La3ScO (lanthanum scandium oxide) [Pm-3m]; r2SCAN-L; average DOS within approximately ±0.4 eV of the Fermi level: 1.042 states/eV per atom
TaPtTe5 [Cmcm], sheet, 1 layer; rev-vdW-DF2 (remark: doubtful); work function φ: 5.0 eV
intermetallic SrRhBi(010) surface [P2_1/m], 9.0 Å thick layer; r²SCAN; average DOS within approximately ±0.2 eV of the Fermi level: 0.640 states/eV per atom
intermetallic ScNbRuRh [F-43m]; SevenNet-0 (machine-learned potential); ΔEf: -0.6 eV atom⁻¹
BaCuAlSi2 (barium copper aluminum silicide) [I-4m2]; optB86b-vdW; average DOS within approximately ±0.2 eV of the Fermi level: 0.244 states/eV per atom
Y2MnSe4 (yttrium manganese selenide) [I4_1/amd]; r²SCAN; maximum local spin moment: 4.499 Bohr magnetons
L12 Rh3Ta(111) surface [Pm-3m], 11.1 Å thick layer; HSE (remark: doubtful: it includes the strain energy of another functional's geometry); surface energy per unit area: 2.7 J m⁻²
BaMnFeAs2 (barium manganese iron arsenide) [I-4m2], (100) facet, 5.9 Å thick layer; HSE03; average DOS within approximately ±0.2 eV of the Fermi level: 0.333 states/eV per atom; spin polarization P close to the Fermi level: 33.23 %; maximum local spin moment: 3.946 Bohr magnetons